First-principles data

Hf8AgYCa2Ba4O24 (space group Pm, No. 6); r²SCAN; bulk modulus 163 GPa
H3O4N (space group R3, No. 146); r2SCAN+rVV10; bulk modulus 18 GPa